{"formula": "Na2SnF6", "sg": "P42/mnm", "case": "at 300 K", "xc": "r²SCAN", "size of cubic forces relative to harmonic forces in per cent for classical thermal motion": 21, "percentage of the inverse lifetime of heat-carrying phonons due to four-phonon collisions": 22, "percent of lattice heat conduction due to interband phonon tunneling": 20}
{"formula": "Ag2GeSiS4", "sg": "Pmn21", "xc": "r²SCAN", "n (E ∥ a)": 3.005, "refractive index for polarisation parallel to the b-axis": 2.445, "refractive index for light polarized along the c axis": 2.623}
{"formula": "Si2Se", "sg": "Cmcm", "xc": "HSE06", "optical dielectric constant": 7.91, "refr. index": 2.81, "birefringence": 0.378, "sub-bandgap reflectance": 0.226, "optical polarizability [Å³ per formula unit]": 11.4}
{"formula": "ZrNbO4", "sg": "I41md", "xc": "PBEsol+U", "remark": "without LO-TO splitting", "highest Γ-point phonon frequency [cm^-1]": 775}
{"formula": "Ca(SCN)2·4H2O", "sg": "P3221", "xc": "r2SCAN and r2SCAN+rVV10", "static dielectric constant κ": 6.0}
{"formula": "PdSeO3", "sg": "Pnma", "case": "at 600 K", "xc": "r²SCAN", "heat-carrier mean free path (median) [nm]": 15, "median group velocity v_g of the heat carriers [km/s]": 2.4, "median phonon lifetime (heat-carrying modes) [ps]": 5.7}
{"formula": "Ag2GeTeO6", "sg": "R3", "xc": "r²SCAN", "static dielectric constant κ": 10.9}
{"formula": "SrMg14FeO16", "sg": "Pmmm", "case": "at 300 K", "xc": "r2SCAN+U", "wavenumber below which vibrational modes carry 50% of the heat current [cm^-1]": 127, "wavenumber below which vibrational modes carry 90% of the heat current [cm^-1]": 417}